Relaxed structures from a DFT study of the reaction O-AlH2(NMe3)* + NH3 → O-AlH(NH2)(NMe3)* + H2 (co-reactant's ligand exchange; following O-H* + AlH3(NMe3) → O-AlH2(NMe3)* + H2; the grafted Al is bonded to one O of the surface) on α-cristobalite SiO2(101) with 4.9 single silanols per nm²

They can include metastable forms, forms that only their symmetry keeps from distorting, and reference structures, such as a clean host or a free molecule. Many lattices were held, and may come from another functional. Learned potentials proposed many of the starting structures, and made any amorphous part.

A slab (1 Al, 3 C, 27 H, 2 N, 64 O and 32 Si atoms), relaxed in r2SCAN+rVV10 with the first 40 atoms held:
129
Lattice="12.8567 0 0 -2.0524 12.6918 0 0 0 25" pbc="T T F"
H 7.08 2.814 6
H 3.353 5.987 6
H -0.375 9.16 6
H 8.755 12.333 6
H 1.73 0.184 6.474
H 10.859 3.357 6.474
H 7.132 6.53 6.474
H 3.405 9.703 6.474
O 5.86 1.102 7.332
O 2.133 4.275 7.332
O 11.262 7.448 7.332
O 7.535 10.621 7.332
Si 6.589 2.542 7.355
Si 2.862 5.715 7.355
Si -0.866 8.888 7.355
Si 8.264 12.061 7.355
Si 2.254 0.295 7.843
O 9.267 0.518 7.774
Si 11.383 3.467 7.843
O 5.539 3.691 7.774
Si 7.656 6.64 7.843
O 1.812 6.864 7.774
Si 3.929 9.813 7.843
O 10.941 10.037 7.774
O 0 2.816 7.898
O 9.129 5.989 7.898
O 5.402 9.162 7.898
O 1.675 12.335 7.898
Si 5.232 0.017 8.345
O 2.383 1.84 8.29
Si 1.505 3.19 8.345
O 11.512 5.013 8.29
Si 10.634 6.363 8.345
O 7.785 8.186 8.29
Si 6.907 9.536 8.345
O 4.058 11.358 8.29
O 7.806 2.577 8.414
O 4.078 5.75 8.414
O 0.351 8.923 8.414
O 9.481 12.096 8.414
Si 10.774 11.239 8.842
Si 9.109 1.721 8.852
O 10.409 2.679 8.863
Si 5.378 4.892 8.854
O 6.681 5.847 8.866
Si 1.648 8.066 8.85
O 2.956 9.015 8.869
O -0.773 12.186 8.869
O 5.268 0.638 9.84
O 1.54 3.832 9.822
O 10.686 7.01 9.82
O 6.924 10.144 9.844
O 1.423 7.485 10.343
O 10.495 10.656 10.321
O 8.954 1.153 10.354
O 5.186 4.315 10.353
O 0.168 2.083 11.22
O 9.243 5.301 11.185
O 1.817 11.606 11.209
Si 4.645 0.336 11.301
Si 0.905 3.525 11.266
Si 10.02 6.72 11.252
O 5.515 8.49 11.321
Si 6.306 9.908 11.317
O -0.151 4.692 11.633
O 8.989 7.904 11.611
O 3.607 1.524 11.679
O 5.315 11.118 11.69
Si 11.078 10.803 11.816
Si 9.446 1.358 11.886
Si 5.684 4.498 11.884
Si 1.93 7.653 11.869
O -0.312 10.139 11.871
O 3.401 7.016 12.037
O 10.921 0.74 12.127
O 7.17 3.902 12.09
O 9.573 2.926 12.273
Si 8.711 4.287 12.34
O 5.779 6.057 12.3
O 2.038 9.201 12.317
Si 1.188 10.588 12.306
O -1.631 12.35 12.261
O 5.788 0.335 12.441
Si 12.479 1.06 12.363
O 2.077 3.561 12.376
O 11.179 6.718 12.383
Si 4.921 7.423 12.387
O 7.491 9.884 12.425
Si -0.368 5.843 12.748
O 8.393 0.606 12.832
Si 3.385 2.693 12.776
O 4.669 3.675 12.839
O 0.905 6.837 12.83
Si 8.811 9.021 12.772
O 10.091 10.014 12.833
Si 5.107 12.246 12.852
O 1.192 11.283 13.736
O -0.118 1.738 13.827
O 8.904 5.029 13.787
O 4.951 8.044 13.892
H 0.811 1.753 14.113
H 9.801 4.985 14.149
O 2.973 2.085 14.23
O -0.709 5.16 14.191
H 8.617 7.329 14.206
O 8.616 8.296 14.215
H 5.748 8.507 14.176
H -0.38 4.264 14.331
H -0.401 9.088 14.254
O 5.06 11.64 14.328
H 3.491 1.38 14.638
H 4.313 11.095 14.715
H -1.296 11.236 14.899
H 3.326 9.268 15.04
H 0.739 8.235 15.324
C -0.172 8.835 15.289
Al 1.625 11.093 15.392
N 3.142 10.114 15.571
H -1.007 8.258 15.702
C -1.179 10.936 15.941
N 0.024 10.079 16.073
H 1.579 12.457 16.223
H 10.786 10.383 16.256
H 3.627 10.035 16.456
H -1.056 11.826 16.56
C 0.233 9.731 17.494
H 1.105 9.08 17.578
H -0.648 9.212 17.888
H 0.404 10.642 18.069

A slab (1 Al, 3 C, 27 H, 2 N, 64 O and 32 Si atoms), relaxed in r2SCAN+rVV10 with the first 40 atoms held:
129
Lattice="12.8567 0 0 -2.0524 12.6918 0 0 0 25" pbc="T T F"
H 7.08 2.814 6
H 3.353 5.987 6
H -0.375 9.16 6
H 8.755 12.333 6
H 1.73 0.184 6.474
H 10.859 3.357 6.474
H 7.132 6.53 6.474
H 3.405 9.703 6.474
O 5.86 1.102 7.332
O 2.133 4.275 7.332
O 11.262 7.448 7.332
O 7.535 10.621 7.332
Si 6.589 2.542 7.355
Si 2.862 5.715 7.355
Si -0.866 8.888 7.355
Si 8.264 12.061 7.355
Si 2.254 0.295 7.843
O 9.267 0.518 7.774
Si 11.383 3.467 7.843
O 5.539 3.691 7.774
Si 7.656 6.64 7.843
O 1.812 6.864 7.774
Si 3.929 9.813 7.843
O 10.941 10.037 7.774
O 0 2.816 7.898
O 9.129 5.989 7.898
O 5.402 9.162 7.898
O 1.675 12.335 7.898
Si 5.232 0.017 8.345
O 2.383 1.84 8.29
Si 1.505 3.19 8.345
O 11.512 5.013 8.29
Si 10.634 6.363 8.345
O 7.785 8.186 8.29
Si 6.907 9.536 8.345
O 4.058 11.358 8.29
O 7.806 2.577 8.414
O 4.078 5.75 8.414
O 0.351 8.923 8.414
O 9.481 12.096 8.414
Si 1.645 8.062 8.841
Si 10.778 11.24 8.842
Si 9.108 1.719 8.855
O 10.409 2.677 8.864
Si 5.378 4.896 8.861
O 6.686 5.845 8.864
O 2.952 9.014 8.87
O -0.773 12.191 8.867
O 5.265 0.623 9.843
O 1.548 3.835 9.823
O 10.66 7.004 9.827
O 6.955 10.157 9.832
O 1.384 7.431 10.304
O 10.549 10.663 10.331
O 8.941 1.144 10.356
O 5.186 4.382 10.384
O 0.127 2.134 11.219
O 5.524 8.474 11.246
Si 4.647 0.388 11.315
Si 0.893 3.559 11.263
O 9.253 5.328 11.264
Si 10.018 6.753 11.281
Si 6.305 9.892 11.284
O 1.772 11.69 11.327
O 3.652 1.621 11.645
O -0.143 4.747 11.618
O 9.001 7.95 11.646
O 5.292 11.105 11.613
Si 1.938 7.639 11.803
Si 11.099 10.852 11.835
Si 9.425 1.347 11.891
Si 5.673 4.584 11.922
O 3.403 6.99 11.95
O -0.3 10.186 11.986
O 10.91 0.751 12.131
O 7.143 3.952 12.12
O 2.079 9.201 12.157
O -1.611 12.411 12.245
O 9.518 2.913 12.278
O 5.816 0.388 12.433
Si 12.463 1.098 12.359
O 2.046 3.579 12.397
Si 8.691 4.295 12.39
O 5.774 6.13 12.385
O 11.204 6.772 12.389
Si 4.887 7.492 12.376
O 7.463 9.9 12.418
Si 1.235 10.569 12.367
Si -0.351 5.888 12.746
O 8.395 0.548 12.838
Si 3.387 2.753 12.768
O 0.931 6.879 12.833
Si 8.813 9.087 12.789
O 10.07 10.107 12.835
Si 5.091 12.212 12.784
O 4.635 3.77 12.868
O -0.142 1.776 13.826
O 4.911 8.28 13.785
O 8.863 4.966 13.863
O 1.377 11.05 13.881
H 0.784 1.781 14.116
O 3.018 2.061 14.201
H 9.767 5.067 14.187
O -0.664 5.198 14.191
H -0.679 9.009 14.171
H 5.108 10.538 14.238
O 4.886 11.479 14.213
H -0.39 4.279 14.299
H 4.055 8.439 14.306
O 8.742 8.435 14.273
H 8.189 7.654 14.379
H 3.578 1.336 14.5
H -1.002 11.363 14.827
H 2.123 7.915 14.857
C -0.721 8.763 15.232
N 2.65 8.686 15.263
H -0.166 7.842 15.416
Al 1.763 10.304 15.402
H 11.086 8.619 15.511
C -0.96 11.08 15.877
N -0.122 9.865 16.026
H 3.034 8.334 16.136
H 10.883 10.882 16.242
H 2.267 11.281 16.546
H -0.514 11.895 16.452
C -0.09 9.471 17.45
H 0.534 8.584 17.566
H -1.103 9.246 17.802
H 0.331 10.286 18.041

A slab (1 Al, 3 C, 27 H, 2 N, 64 O and 32 Si atoms), relaxed in r2SCAN+rVV10 with the first 40 atoms held:
129
Lattice="12.8567 0 0 -2.0524 12.6918 0 0 0 25" pbc="T T F"
H 7.08 2.814 6
H 3.353 5.987 6
H -0.375 9.16 6
H 8.755 12.333 6
H 1.73 0.184 6.474
H 10.859 3.357 6.474
H 7.132 6.53 6.474
H 3.405 9.703 6.474
O 5.86 1.102 7.332
O 2.133 4.275 7.332
O 11.262 7.448 7.332
O 7.535 10.621 7.332
Si 6.589 2.542 7.355
Si 2.862 5.715 7.355
Si -0.866 8.888 7.355
Si 8.264 12.061 7.355
Si 2.254 0.294 7.843
O 9.266 0.518 7.774
Si 11.383 3.467 7.843
O 5.539 3.691 7.774
Si 7.656 6.64 7.843
O 1.812 6.864 7.774
Si 3.929 9.813 7.843
O 10.942 10.037 7.774
O 0 2.816 7.898
O 9.129 5.989 7.898
O 5.402 9.162 7.898
O 1.675 12.335 7.898
Si 5.232 0.017 8.345
O 2.383 1.84 8.29
Si 1.505 3.19 8.345
O 11.512 5.013 8.29
Si 10.634 6.363 8.345
O 7.785 8.186 8.29
Si 6.907 9.536 8.345
O 4.058 11.358 8.29
O 7.806 2.577 8.414
O 4.078 5.75 8.414
O 0.351 8.923 8.414
O 9.48 12.096 8.414
Si 10.773 11.239 8.841
Si 9.11 1.721 8.853
O 10.41 2.679 8.864
Si 5.378 4.892 8.855
O 6.681 5.847 8.867
Si 1.648 8.065 8.851
O 2.956 9.015 8.869
O -0.774 12.186 8.87
O 5.273 0.645 9.837
O 1.538 3.831 9.823
O 10.686 7.011 9.82
O 6.925 10.144 9.844
O 1.423 7.485 10.343
O 10.492 10.653 10.318
O 8.957 1.151 10.354
O 5.186 4.317 10.355
O 0.165 2.089 11.229
O 9.248 5.3 11.186
O 1.821 11.607 11.186
Si 4.646 0.337 11.295
Si 0.907 3.528 11.27
Si 10.021 6.72 11.252
O 5.524 8.487 11.327
Si 6.31 9.908 11.318
O -0.143 4.699 11.642
O 8.988 7.903 11.612
O 3.607 1.521 11.681
O 5.316 11.115 11.692
Si 11.081 10.801 11.81
Si 9.448 1.357 11.886
Si 5.687 4.496 11.886
Si 1.933 7.658 11.868
O -0.308 10.14 11.861
O 3.402 7.018 12.037
O 10.922 0.737 12.133
O 7.174 3.902 12.088
O 9.575 2.925 12.272
Si 8.715 4.286 12.34
O 5.779 6.054 12.306
O 2.044 9.207 12.31
Si 1.193 10.593 12.288
O -1.629 12.348 12.254
O 5.787 0.331 12.439
Si 12.481 1.058 12.366
O 2.081 3.56 12.378
O 11.18 6.723 12.384
Si 4.923 7.422 12.391
O 7.498 9.892 12.423
O 8.392 0.607 12.831
Si 3.388 2.69 12.778
O 4.675 3.669 12.841
Si -0.364 5.854 12.753
O 0.907 6.85 12.835
Si 8.814 9.022 12.771
O 10.099 10.011 12.832
Si 5.107 12.246 12.851
O 1.2 11.302 13.71
O -0.111 1.721 13.835
O 8.908 5.025 13.788
O 4.948 8.041 13.896
H 0.82 1.748 14.111
H 9.805 4.98 14.15
O 2.973 2.085 14.233
O -0.708 5.179 14.199
H 8.628 7.334 14.208
O 8.612 8.301 14.215
H 5.752 8.485 14.19
H -0.42 9.14 14.274
O 5.061 11.645 14.329
H -0.351 4.297 14.36
H 3.489 1.385 14.652
H 4.31 11.107 14.715
H -1.288 11.322 14.82
H 3.293 9.291 15.065
C -0.213 8.924 15.322
H 0.684 8.306 15.396
Al 1.626 11.151 15.368
N 3.119 10.146 15.585
H -1.068 8.382 15.742
C -1.187 11.07 15.876
N -0.004 10.194 16.06
H 10.764 10.555 16.21
H 1.603 12.54 16.16
H 3.602 10.075 16.471
H -1.047 11.986 16.452
C 0.178 9.901 17.496
H 1.035 9.236 17.618
H -0.718 9.419 17.902
H 0.363 10.832 18.034

A slab (1 Al, 3 C, 27 H, 2 N, 64 O and 32 Si atoms), relaxed in r2SCAN+rVV10 with the first 40 atoms held:
129
Lattice="12.8567 0 0 -2.0524 12.6918 0 0 0 25" pbc="T T F"
H 7.08 2.814 6
H 3.353 5.987 6
H -0.375 9.16 6
H 8.755 12.333 6
H 1.73 0.184 6.474
H 10.859 3.357 6.474
H 7.132 6.53 6.474
H 3.405 9.703 6.474
O 5.86 1.102 7.332
O 2.133 4.275 7.332
O 11.262 7.448 7.332
O 7.535 10.621 7.332
Si 6.589 2.542 7.355
Si 2.862 5.715 7.355
Si -0.866 8.888 7.355
Si 8.264 12.061 7.355
Si 2.254 0.295 7.843
O 9.267 0.518 7.774
Si 11.383 3.467 7.843
O 5.539 3.691 7.774
Si 7.656 6.64 7.843
O 1.812 6.864 7.774
Si 3.929 9.813 7.843
O 10.941 10.037 7.774
O 0 2.816 7.898
O 9.129 5.989 7.898
O 5.402 9.162 7.898
O 1.675 12.335 7.898
Si 5.232 0.017 8.345
O 2.383 1.84 8.29
Si 1.505 3.19 8.345
O 11.512 5.013 8.29
Si 10.634 6.363 8.345
O 7.785 8.186 8.29
Si 6.907 9.536 8.345
O 4.058 11.358 8.29
O 7.806 2.577 8.414
O 4.078 5.75 8.414
O 0.351 8.923 8.414
O 9.481 12.096 8.414
Si 10.774 11.239 8.841
Si 9.109 1.721 8.853
O 10.409 2.679 8.863
Si 5.378 4.892 8.855
O 6.681 5.847 8.867
Si 1.648 8.065 8.85
O 2.956 9.014 8.869
O -0.773 12.186 8.87
O 5.27 0.64 9.839
O 1.54 3.831 9.823
O 10.685 7.01 9.82
O 6.929 10.142 9.845
O 1.419 7.486 10.342
O 10.494 10.655 10.319
O 8.956 1.152 10.354
O 5.184 4.318 10.355
O 0.162 2.088 11.223
O 9.246 5.3 11.188
O 1.816 11.603 11.195
Si 4.644 0.332 11.298
Si 0.905 3.526 11.267
Si 10.021 6.719 11.254
O 5.516 8.485 11.317
Si 6.308 9.902 11.315
O -0.145 4.698 11.637
O 8.989 7.903 11.615
O 3.607 1.518 11.683
O 5.317 11.112 11.687
Si 11.077 10.804 11.813
Si 9.445 1.356 11.887
Si 5.682 4.499 11.887
Si 1.928 7.655 11.868
O -0.314 10.138 11.868
O 3.398 7.013 12.031
O 10.92 0.738 12.133
O 7.169 3.904 12.089
O 9.569 2.924 12.276
Si 8.71 4.287 12.341
O 5.772 6.056 12.309
O 2.039 9.203 12.313
Si 1.188 10.589 12.296
O -1.63 12.352 12.255
O 5.786 0.323 12.442
Si 12.479 1.061 12.364
O 2.077 3.556 12.377
O 11.18 6.72 12.384
Si 4.916 7.424 12.386
O 7.487 9.876 12.43
O 8.391 0.601 12.83
Si 3.385 2.688 12.779
O 4.67 3.669 12.84
Si -0.366 5.848 12.752
O 0.905 6.845 12.835
Si 8.815 9.02 12.776
O 10.09 10.021 12.832
Si 5.108 12.239 12.849
O 1.193 11.294 13.72
O -0.113 1.731 13.83
O 8.899 5.026 13.789
O 4.938 8.054 13.887
H 0.818 1.757 14.107
O 2.97 2.086 14.235
H 9.797 4.989 14.15
O -0.707 5.164 14.195
H 8.605 7.336 14.214
O 8.638 8.302 14.223
H 5.709 8.567 14.156
H -0.373 4.27 14.337
H -0.464 9.188 14.32
O 5.065 11.627 14.324
H 3.489 1.39 14.658
H 4.311 11.097 14.712
H -1.275 11.386 14.874
H 3.276 9.284 15.061
H 0.637 8.33 15.427
C -0.248 8.967 15.365
Al 1.633 11.158 15.377
N 3.116 10.138 15.586
H -1.108 8.444 15.797
C -1.167 11.133 15.929
N -0.002 10.232 16.101
H 1.633 12.557 16.152
H 10.776 10.637 16.275
H 3.604 10.057 16.469
H -1.002 12.046 16.502
C 0.19 9.938 17.537
H 1.026 9.246 17.649
H -0.715 9.486 17.955
H 0.413 10.865 18.069
